Simulation summary

- TaInSe₂ [P3m1], neutral antisite Ta on the Se sublattice (Ta_Se), 36-atom supercell, elemental reference states: GGA-PBEsol E_f 4.44 eV
- SrZn₄Cu [Cmmm]: GGA-PBE computed energy gap 0.00 eV
- TaNbO5 [P21/m], (010) surface, 7.7 Å film: GGA-PBE computed direct gap E_g,dir 2.942 eV
- CsCl-type CoSi [Pm3̄m], Pt dopant on a Co site (Pt_Co), x_Pt = 25%: r²SCAN total spin moment per cell 2.782 μB, highest spin moment of any atom 0.926 μB
- rhombohedral Al₄C₃ [R3̄m], Hg dopant on an Al site (Hg_Al) (site 1 of 2), 1-in-16 replacement: GGA-PBEsol unit-cell edge length a 3.366 Å, unit-cell parameter c 25.42 Å, average of the 4 shortest interatomic distances from the doping site 2.246 Å, atomic volume change ΔΩ/Ω_0 3.405 %
- WZ GaAs, (112̄0)-oriented surface, film thickness 6.0 Å: PBE+D3 (remark: doubtful: it includes the strain energy of another functional's geometry) surface energy 0.72 J m-2 [experiment: GaAs (F-43m): surface energy = 0.87 J/m² ((110) face, fracture energy, fracture experiments)]
- Na2SiO3 [Cmc21]: HSE06@PBE computed maximum bandgap in the neighbourhood of the Fermi energy 5.661 eV, computed energy separation between the highest filled and lowest empty states 5.661 eV
- 2H-WTe2 [P63/mmc], Sb substituting for Te, 1 in 16: SevenNet-0 (machine-learned potential) (remark: doubtful: it includes the strain energy of another functional's geometry) ΔE_sub 0.52 eV
- Zr₂S₃Se [P3m1], neutral antisite Se on the S sublattice (Se_S) (site 1 of 3), 24-atom supercell, elemental reference states: SevenNet-0+D3(BJ) (machine-learned potential) E_f 0.45 eV
- Pd2Ga [Pnma], (010) surface, 4.1 Å film: GGA-PBE electron work function 4.69 eV
- Fe3P [I-4], S substituting for P, 25% S: PW91 electronic density of states near the Fermi level (within about 0.4 eV) 0.839 states/eV per atom, DOS spin polarization near E_F -42.12 %, total spin moment per cell 24.51 μB, highest spin moment of any atom 2.377 μB
- Pt2HgSe3 [P-3m1], Li substituting for Pt (4-fold site), 1 in 12: r²SCAN unit-cell edge length a 7.440 Å, unit-cell parameter c 5.380 Å, average of the 4 shortest interatomic distances from the doping site 2.563 Å, atomic volume change ΔΩ/Ω_0 -0.236 %
- Ga₂AlAsSb₂ [Imm2], (100)-oriented surface, film thickness 4.3 Å: r²SCAN ionization potential (IP) 5.11 eV
- PbS [P6₃mc], (112̄0)-oriented surface, film thickness 8.2 Å: HSE06@PBE ionization potential (IP) 5.00 eV [experiment: PbS (Fm-3m): ionisation energy = 5 eV (photoemission threshold)]
- C₂Si [P3m1], (112̄0)-oriented surface, film thickness 4.4 Å: GGA-PBE surface energy 1.88 J m-2
- Sc₂Se₂Te [R3̄m], two-dimensional (2D) nanosheet, 1L nanosheet: rev-vdW-DF2 electron affinity (EA) 4.76 eV
- Ga₃PAsSb [P3m1], (112̄0)-oriented surface, film thickness 8.0 Å: r²SCAN (remark: doubtful: it includes the strain energy of another functional's geometry) surface energy 0.59 J m-2
- Ru₃Ga [P6₃/mmc], (0001)-oriented surface, film thickness 4.3 Å: GGA-PBE electronic density of states near the Fermi level (within about 0.2 eV) 1.142 states/eV per atom
- Ag, (101̄0) slab, thickness ~7 Å, Al replacing the outermost Ag atoms: GGA-PBEsol (remark: doubtful) electronic density of states near the Fermi level (within about 0.2 eV) 0.328 states/eV per atom
- MgCdSe₂ [I4̄2d], Bi dopant on a Se site (Bi_Se), 1-in-16 replacement: GGA-PBEsol (remark: doubtful) total spin moment per cell 1.002 μB, highest spin moment of any atom 0.307 μB
- K₂Be₂AsP [P6̄m2]: HSE computed maximum bandgap in the neighbourhood of the Fermi energy 1.602 eV, computed energy separation between the highest filled and lowest empty states 1.602 eV
- La₂YLuO₆ [P3m1]: MACE-MPA-0 (machine-learned potential) average volume per atom 14.9 Å³ per atom
- KLuF₄ [R3̄m]: revPBE (remark: doubtful) harmonic average of the effective mass of holes over crystal directions 5.325 m_e
- SnBiSbTe₄, neutral Sb vacancy (V_Sb) in a sheet, 28 atoms per supercell: HSEsol (remark: doubtful) electron work function 5.27 eV